{"compound": "amorphous SiO2 with 4.1 F per nm²", "system": "etch step (*O)2SiF2 + CF3(g) → (*O)SiF2• + *OCF3 (CF3• breaking the Si-O back bond, from the O side; once the site has reacted with 1 HF), at a site where one Si atom starts bonded to F at 1.56, F at 1.57, O at 1.60, O at 1.60 Å, 1.45 nm² cell", "method": "transition-state theory on ωB97M-V//r2SCAN+rVV10 with a CCSD(T) cluster correction", "remark": "this method missed its lab check on barriers; one patch of a glass that a learned potential made; one site of one small amorphous model; semilocal DFT tends to lower or remove radicals' barriers; the surface is metastable, as it has a lower form", "common logarithm of the elementary-step rate constant in s⁻¹ at 25 °C, referenced to the adsorbed state": -54.6, "common logarithm of the elementary-step rate constant in s⁻¹ at 250 °C, referenced to the adsorbed state": -26.1, "common logarithm of the elementary-step rate constant in s⁻¹ at 600 °C, referenced to the adsorbed state": -10.9}